Computed values

amorphous In-Zn oxide (In:Zn = 1:3), O atom (of those within 4 Å) whose 1s level changes most at an O vacancy holding one H (charge +1); DFT-r2SCAN (remark: such values missed their lab check; a learned potential made the glass; some sites aren't minima in HSE06; some sites include a lasting rearrangement of the glass); average absolute quadrupolar coupling constant C_Q of O-17, 4 sites bonded to 4 Zn: 2.60 MHz
amorphous Ga-Zn-O with Ga:Zn = 5:1, O atom (bonded to 3 Ga and 1 Zn at 1.86 to 2.23 Å), undefected host, quenched structure no. 3; r2SCAN with semicore states (remark: such values missed their lab check; a learned potential made the glass); ¹⁷O C_Q: 3.44 MHz
beta-Si3N4 in P63/m, Tc on Si's site, net spin 2 μB at charge +1 and 1 μB at charge 0; r2SCAN + one-dimensional multiphonon theory with HSE06 coupling (remark: such values missed their lab check badly, and real capture can be far faster); hole trapping cross-section at room temperature, direct multiphonon mechanism, trap charge 0 before capture: 9.8e-18 cm²
antipolar Pbca phase of ZrO2 with La substituted on 6.25% of the cation sites and 1.56% of the O sites vacant for charge compensation, Zr30La2O63 SQS supercell, one configuration, matched to the polar phase's (111) plane at -1% biaxial strain, own lowest-energy orientation; DFT-r2SCAN (remark: not checked against measurements); calculated energy band gap (counting any defect levels): 3.9 eV
ordered Hf0.5Zr0.5O2 in Pc, monoclinic, complex formed by an aluminum substitutional on hafnium and a titanium substitutional on hafnium, polar orthorhombic phase, Hf and Zr in alternate (001) planes, charge -2, spin 1/2, about C1 symmetry, nucleus: Zr with 7 O at 2.05 to 2.24 Å, 3.39 Å from the atom with the most spin; PBEsol on HSE06 geometries; spin density integrated over the atom's Voronoi cell: 0.013 electrons
Si vacancy near the interface of a HfO2/SiO2 stack on Si(110), 2.8 Å inside the Si at interface 1, the upper (110) face against SiO2, a site bonded to 4 Si, Fermi level at Si VBM, with Si as reservoir; DFT-HSE06 (remark: one site in one model; includes a wider rearrangement of the stack; not converged with the cell's size; not checked against measurements); formation energy for a defect charge of +2: 2.61 eV
O-vacancy diffusion along the (-101) twin boundary in m-HfO2, net charge 0 e; DD-PBE0 (remark: the same calculation in r2SCAN missed its lab check); ΔEm ([-10-1]): 1.98 eV
SiH3SiH2SiH2 on Ni/Si-terminated NiSi(111) with 7.8 preadsorbed Ni atoms/nm², periodic surface cell of 1.16 square nanometres; optB88-vdW//rev-vdW-DF2 (remark: the same calculation in rev-vdW-DF2 missed its lab check on clean surfaces; an adsorbate has partly split; an adsorbed state may be short-lived); ΔE_form (ref. SiH4(g) and H2(g)): -3.57 eV; ΔΔE_ads vs. clean surface (positive = weaker binding): -2.57 eV
SiH2I2 adsorbed on Si-terminated MnP-type RhSi(011) (axes b < a < c) precovered with 12.6 Si per nm², 1.58 nm² cell; optB88-vdW//rev-vdW-DF2 (remark: the same calculation in rev-vdW-DF2 missed its lab check on clean surfaces; an adsorbed state may be short-lived; it may split as it lands; the search may have missed a lower arrangement of the layer; it binds differently on the clean surface); ΔΔE_ads vs. clean surface (positive = weaker binding): 0.08 eV
substitutional titanium on an iridium site in a-Ir45Ta55, average over sites; RPBE on r2SCAN geometries (remark: not checked against measurements; a learned potential made the glass; only 1 site gave a value; sites were chosen for an easy hop of the host's atom); defect-pair binding energy with a neighbouring V_Ir (positive: attractive, negative: repulsive): -0.25 eV
amorphous multicomponent oxide with In, Ga and Zn cations in a mole ratio of 5:1:6, O atom (neighbours Zn at 1.95 Å (which has 4 O), Zn at 1.98 Å (4 O), In at 2.13 Å (5 O), Zn at 2.21 Å (4 O); 2.35 Å from the defect) at an O vacancy (charge +2; the missing O was bonded to 2 In and 2 Zn; nearest metals In at 2.2 Å, Zn at 2.5 Å, Zn at 2.5 Å, Zn at 2.9 Å and Zn at 3.2 Å); LAK with a full core hole on r2SCAN geometries (remark: such values missed their lab check; a learned potential made the glass; includes a lasting rearrangement of the glass); change in oxygen K-edge X-ray absorption onset energy from that of the same atom without the defect: -0.38 eV; centre-of-gravity shift of the O K-edge absorption spectrum with respect to the same atom in the defect-free cell: -0.59 eV
clean monoclinic ZrO2(001), ordered monolayer of the thiol C10H5F17S (R-SH → RS* + H*, R = 1H,1H,2H,2H-perfluorodecyl, H* on a surface anion), molecules packed at 1.86 per nm², 1 to a cell; rev-vdW-DF2 (remark: this kind of calculation missed its lab check; such changes were mostly too negative; the surface may rebuild to a lower form); work function shift ΔΦ on coating (vacuum-level step, excluding band bending): -0.17 eV
an extra Ni atom in amorphous Y2Si2O7, charge +3, Fermi level at mid-gap, mean over cells' lowest sites; PBEsol on r2SCAN geometries (remark: not checked against measurements; a learned potential made the glass); solution energy relative to bulk Ni: 4.06 eV; solution energy relative to a free Ni atom: -1.40 eV
amorphous multicomponent oxide with In, Ga and Zn cations in a mole ratio of 2:1:2, O atom (neighbours Ga at 1.82 Å (which has 4 O), Zn at 2.00 Å (4 O), In at 2.16 Å (5 O), In at 2.40 Å (6 O)), quenched sample no. 7, free of defects, convolved with a 1 eV broadening function, energies calibrated on the observed peak of ZnO; r2SCAN with a full core hole (remark: not checked against measurements; a learned potential made the glass); absolute height of the 1st of 3 peaks in the oxygen K-edge absorption spectrum: 0.89 Mb; oxygen K-edge photoabsorption cross section at peak 2 of 3: 0.83 Mb; absolute height of the 3rd of 3 oxygen K-edge absorption peaks: 0.84 Mb
a-InGaZnO (In:Ga:Zn = 4:2:3) with one O atom replaced by Cl, oxygen site, original nearest neighbors: Zn 2.08 Å, In 2.11 Å, In 2.18 Å, In 2.21 Å; DFT-HSE06 (remark: a learned potential made the glass; not checked against measurements; one site in one model); Fermi level, counted upwards from the conduction band minimum, at which the ion takes two electrons and parts into a neutral O vacancy and a distant ion (charge +1): 0.52 eV
gaseous Co(EtCp)F, name: (ethylcyclopentadienyl)fluorocobalt; G0W0@ωB97X-D3(BJ)//ωB97X-D3(BJ) (remark: not checked against measurements); EB of occupied level 25 (numbered from the HOMO, degenerate levels grouped): 14.4 eV; EB of occupied level 26 (numbered from the HOMO, degenerate levels grouped): 14.4 eV; EB of occupied level 27 (numbered from the HOMO, degenerate levels grouped): 14.5 eV; EB of occupied level 28 (numbered from the HOMO, degenerate levels grouped): 14.9 eV; EB of occupied level 29 (numbered from the HOMO, degenerate levels grouped): 15.1 eV; EB of occupied level 30 (numbered from the HOMO, degenerate levels grouped): 15.5 eV